Simulation summary

Formula	Space group	Theory	Remark	Result
K3CeP2S8	P21/c	r2SCAN+rVV10	elastically unstable	second-order elastic constant C44 5.7 GPa; second-order elastic constant C55 14.8 GPa; second-order elastic constant C66 5.0 GPa; second-order elastic constant C15 -6.8 GPa; second-order elastic constant C25 1.3 GPa; second-order elastic constant C35 -7.0 GPa
K2AuInI6	R3	r2SCAN+rVV10	-	average Bader volume of K 23.7 Å^3; average Bader volume of Au 31.2 Å^3; average Bader volume of In 18.2 Å^3; average Bader volume of I 48.9 Å^3
Li11Co2O8	Pmm2	r2SCAN+U	-	n-type DOS effective mass 19 m_0; conduction-band effective DOS at 300 K 2e+21 cm⁻³; spacing of the two lowest conduction bands in the spin channel of the CBM 0.60 eV; hole density-of-states effective mass 22 m_0; effective valence band density of states (300 K) 2.6e+21 cm⁻³; valence-band separation Ev1 − Ev2 within the VBM spin channel 0.00 eV
RbFe2Cl6	C2	r2SCAN+U+rVV10	-	magnetic moment 0.00 μB per atom
InO	I4/mmm	r²SCAN	-	K0 96 GPa
AgSc2S4	Fd-3m	r²SCAN	-	main component Vzz of the EFG tensor at Ag 0.00 ×10²¹ V/m²; main component Vzz of the EFG tensor at Sc -0.58 ×10²¹ V/m²; electric field gradient asymmetry η at the scandium nucleus 0.00; magnitude of e²qQ/h at the Sc site 3.09 MHz; highest nuclear quadrupole resonance frequency of scandium 0.662 MHz; main component Vzz of the EFG tensor at S 4.78 ×10²¹ V/m²
RaLaCuTe3	Cmcm	r2SCAN+rVV10	-	mean atomic volume 34.1 Å3/atom
Cs5Cu3I2Cl6	Cmcm	r2SCAN+rVV10 shifted to the HSE06 gap	-	optical absorption edge at 1 μm⁻¹ (direct transitions only) 3.92 eV; calculated absorption threshold measured from the band-gap energy 0.10 eV; optical absorption edge at 10 μm⁻¹ (direct transitions only) 4.37 eV; optical absorption coefficient for vertical transitions at a wavelength of 589 nm 0.00 per μm; limiting efficiency of a 0.5-micrometre-thick solar cell based on the direct absorption spectrum 0.1 %
Ba3AgGa	C2/m	r²SCAN	-	electronic DOS at the Fermi energy 0.80 per eV per atom
MnCu15Au4	P4/mmm	r²SCAN	-	magnetic moment 0.00 μB per atom
Y2Ni4ZnSi3	P-4m2	r²SCAN	-	interband ε2 at 0.5 eV 87; interband ε2 at 0.75 eV 37; interband ε2 at 1 eV 25; interband ε2 at 1.25 eV 18; interband ε2 at 1.5 eV 14; interband ε2 at 2 eV 14
Ba2RhIn	Cm	r2SCAN+rVV10	-	mean atoms-in-molecules (AIM) charge on Ba 0.82 e; mean atoms-in-molecules (AIM) charge on Rh -1.32 e; mean atoms-in-molecules (AIM) charge on In -0.32 e